{"formula": "clean (100) surface of TiN", "case": "reaction Mo(CO)6 → Mo(CO)5* + CO* at a full inhibitor layer of pyridine (bound by pyridine → C5H4N* + ½ H2; 4.5 per nm²), less one molecule per cell,, cell footprint 1.78 nm²", "xc": "r2SCAN+rVV10", "Bader net atomic charge of the reacting Ti at the saddle point [e]": 1.96, "Bader net atomic charge of the reacting Mo at the saddle point [e]": 1.42, "Bader net atomic charge of the reacting C at the saddle point [e]": 1.07}